Calculated properties

| Crystal | Space group | Method | Atomic volume [Å3/atom] |
|---|---|---|---|
| SrMgTe2 | P-3m1 | r2SCAN+rVV10 | 31 |